1. LaPaGe2O8 (space group I-4m2): r2SCAN energy of formation -2.85 eV per atom
2. Rb2K3TlBr6 (space group C2/m): r²SCAN+rVV10 energy of formation -1.80 eV per atom
3. RbGd2CuSeS3 (space group Cmcm): r2SCAN energy of formation -1.85 eV per atom
4. MnAl2I6Cl2 (space group C2/m): r²SCAN+U+rVV10 energy of formation -1.00 eV per atom
5. Y2Mn12P7 (space group P-6): r2SCAN energy of formation -0.76 eV per atom
6. C8H15AlN4O8P2 (space group P-1): r²SCAN+rVV10 energy of formation -0.89 eV per atom
7. C10H16ClNO (space group P21): r²SCAN+rVV10 energy of formation -0.24 eV per atom
8. CsPbSn (space group P4/nmm): r2SCAN energy of formation -0.30 eV per atom